{"compound": "Ba2CuAgC", "space_group": "P4/mmm", "method": "PBEsol", "average volume per atom [Å³ per atom]": 24.8}
{"compound": "orthorhombic HfRhPt", "space_group": "No. 44", "method": "AM05", "average volume per atom [Å³ per atom]": 16.0}
{"compound": "rhombohedral BaZnInSn", "space_group": "No. 160", "method": "rev-vdW-DF2", "N(E) within ~0.2 eV of E_F [states/eV per atom]": 0.462, "⟨v_F⟩ [10⁵ m/s]": 5.458}
{"compound": "monoclinic Sr2Hf3S8", "space_group": "No. 12", "method": "rSCAN", "remark": "doubtful: it includes the strain energy of another functional's geometry", "formation energy from the elements [eV per atom]": -2.03}